Q: What does HSE06 ΔSCF on r2SCAN+rVV10 geometries give for a surface Si atom (bonded to 3 Si, and to Si of the adsorbate; 1.9 Å below the adsorbate-free surface's top heavy atom) beside reacted SiH2 (turned into ClH2Si (with Cl from the slab, on Si)) on silicon (100) surface in the 2×1 reconstruction with one chlorine atom bonded to each dimer atom (0.85 nm⁻² coverage) (remark: its lab check passed, but had no case like this; other products may be lower)?
A: The Si 2p3/2 core-level binding energy (CLBE, from the surface's pre-adsorption vacuum level, aligned to one measured peak) is 105.09 eV and the Si 2p3/2 binding energy shift relative to the substrate peak is 0.02 eV.

Task: estimate the PBEsol ΔSCF on r2SCAN+rVV10 geometries result for a Si atom (in a molecule with no bond to the surface; bonded to 3 O and C) of intact adsorbed SiPh(OMe)3 on Si3N4(0001) (β phase, NH2: 6.0 nm⁻², NH: 6.0 nm⁻²) (0.67 nm⁻² coverage) (remark: its lab check passed, but had no case like this).
Answer: Si 2p3/2 core-level binding energy (CLBE, from the surface's pre-adsorption vacuum level, aligned to one measured peak) 106.45 eV and Si 2p3/2 binding energy shift relative to the substrate peak 1.90 eV